r2SCAN meta-GGA gives (10$\bar{1}$0) cleavage through a layer of substitutional Te on N sites in AlN in P6$_3$mc (wurtzite, 1.62 Te atoms/nm² (1 per 4 primitive surface cells), charge-neutral supercell, cleaved across an interlayer spacing of 1.79 Å, both faces terminated by Al and N) a rigid decohesion energy at an opening of 0.25 Å of 0.504 J/m2, a rigid decohesion energy at an opening of 0.45 Å of 1.233 J/m2, a rigid decohesion energy at an opening of 0.65 Å of 1.972 J/m2, a rigid decohesion energy at an opening of 0.9 Å of 2.767 J/m2, a rigid decohesion energy at an opening of 1.4 Å of 3.797 J/m2 and a rigid decohesion energy at an opening of 2.2 Å of 4.426 J/m2.

r2SCAN meta-GGA gives (110) cleavage of CdS in F$\bar{4}$3m (separated between two adjacent mixed Cd–S layers, originally 2.08 Å apart) a rigid decohesion energy at an opening of 0.15 Å of 0.045 J/m2, a rigid decohesion energy at an opening of 0.3 Å of 0.151 J/m2, a rigid decohesion energy at an opening of 0.45 Å of 0.288 J/m2, a rigid decohesion energy at an opening of 0.56 Å of 0.396 J/m2, a rigid decohesion energy at an opening of 0.6 Å of 0.436 J/m2 and a rigid decohesion energy at an opening of 0.8 Å of 0.627 J/m2.

r2SCAN meta-GGA gives (100) cleavage through a layer of substitutional B on N sites in NTi in Fm$\bar{3}$m (2.79 B/nm² (1 per 4 in-plane primitive cells), charge-neutral cell, cleaved between planes 2.12 Å apart, Ti and N in the outermost layer of both faces) a rigid decohesion energy at an opening of 0.25 Å of 0.460 J/m2, a rigid decohesion energy at an opening of 0.39 Å of 0.888 J/m2, a rigid decohesion energy at an opening of 0.45 Å of 1.077 J/m2, a rigid decohesion energy at an opening of 0.65 Å of 1.672 J/m2, a rigid decohesion energy at an opening of 0.9 Å of 2.280 J/m2 and a rigid decohesion energy at an opening of 1.4 Å of 2.997 J/m2.

r2SCAN meta-GGA predicts that (10$\bar{1}$0) cleavage of B$_2$Zr in P6/mmm (isostructural with AlB$_2$, split between atomic planes initially 0.91 Å apart, exposing B on one face and Zr on the opposite face) (remark: r2SCAN probably overstates the clean faces' magnetism) has a rigid decohesion energy at an opening of 1.4 Å of 5.803 J/m2, a rigid decohesion energy at an opening of 1.9 Å of 6.934 J/m2, a rigid decohesion energy at an opening of 2.6 Å of 7.950 J/m2, a rigid decohesion energy at an opening of 3.6 Å of 8.676 J/m2 and a decohesion energy for complete rigid separation of 9.042 J/m2.